rVV10 predicts that ordered Ge<sub>0.5</sub>Sn<sub>0.5</sub>S [Amm2] has a hole mass (harmonic mean over directions) of 0.187 m_e.
DFT (r2SCAN) gives Rb<sub>2</sub>NaAgTiS<sub>4</sub> [C222] a hole mass (harmonic mean over directions) of 1.166 m_e.
r2SCAN+D4 gives Rb2SeCl4IBr [I4mm] a hole mass (harmonic mean over directions) of 1.438 m_e.
DFT (PBEsol) predicts that CaMg7SeSTe6 [Pm, No. 6] has a hole mass (harmonic mean over directions) of 1.240 m_e, a shear modulus (Hill average) of 9.82 GPa, a Young's modulus (Hill average) of 27.10 GPa, a highest zone-centre vibration of the computed cell of 319.6 cm⁻¹, a Poisson's ratio (Hill average) of 0.380 and a longitudinal speed of sound in a polycrystal of 3.780 km/s.
DFT (r2SCAN) predicts that Sr<sub>4</sub>As<sub>2</sub>HBr [R-3m] has a hole mass (harmonic mean over directions) of 0.882 m_e.
DFT (r2SCAN) gives TlInBi<sub>2</sub>S<sub>4</sub> [R-3m] (1 + 1 superlattice) (remark: doubtful: the gap is so narrow that the bands may be inverted) a hole mass (harmonic mean over directions) of 0.186 m_e.
AK13 predicts that InSbV<sub>2</sub>O<sub>8</sub> [P2] (remark: doubtful) has a hole mass (harmonic mean over directions) of 2.058 m_e.
DFT (r2SCAN) predicts that InB<sub>3</sub>N<sub>4</sub> [P-43m] (remark: doubtful) has a hole mass (harmonic mean over directions) of 0.914 m_e.
rVV10 predicts that Al2Se2S [Cm] (remark: doubtful) has a hole mass (harmonic mean over directions) of 0.789 m_e.
DFT (r2SCAN) gives ScGa<sub>3</sub>O<sub>6</sub> [P-6m2] a hole mass (harmonic mean over directions) of 0.678 m_e.
GLLB-SC gives SrMgTe<sub>2</sub> [R-3m] a hole mass (harmonic mean over directions) of 0.384 m_e.
DFT (r2SCAN) gives B<sub>3</sub>Al<sub>2</sub>As<sub>4</sub>Sb [R3m] a hole mass (harmonic mean over directions) of 0.289 m_e.
PBEsol+D3(BJ) predicts that CsBiSTe [R3m] (remark: doubtful) has a hole mass (harmonic mean over directions) of 0.661 m_e.
DFT (r2SCAN) predicts that CsRb2Au3Bi2 [R-3m] has a hole mass (harmonic mean over directions) of 0.395 m_e.
r2SCAN+D3(BJ) gives SbPSSe<sub>2</sub> [Cm] a hole mass (harmonic mean over directions) of 0.440 m_e and a highest zone-centre vibration of the computed cell of 402.1 cm⁻¹.
SCAN+rVV10 predicts that Rb2MnCl5Br [I4mm] (remark: doubtful) has a hole mass (harmonic mean over directions) of 1.476 m_e.
DFT (r2SCAN) gives PbAlBHfSe<sub>6</sub> [R3] (remark: doubtful) a hole mass (harmonic mean over directions) of 0.653 m_e.
DFT (r2SCAN) predicts that InGa2BAs4 [Pmm2] has a hole mass (harmonic mean over directions) of 0.107 m_e.
vdW-DF-cx predicts that B<sub>3</sub>PAsSb [P3m1] has a hole mass (harmonic mean over directions) of 0.266 m_e.
DFT (LDA) gives CaSnCl<sub>4</sub> [C2/m] (remark: doubtful) a hole mass (harmonic mean over directions) of 1.072 m_e.
mTASK gives CuCd<sub>2</sub>InS<sub>4</sub> [I-42m] a hole mass (harmonic mean over directions) of 0.768 m_e.
WC+SOC predicts that SnGeSSe [R3m] (remark: doubtful: the gap is so narrow that the bands may be inverted) has a hole mass (harmonic mean over directions) of 0.298 m_e.
LDA (VWN) gives Li<sub>2</sub>CaOSe [P4/mmm] a hole mass (harmonic mean over directions) of 0.667 m_e.
WC predicts that NbRhGe [F-43m] has a hole mass (harmonic mean over directions) of 0.401 m_e.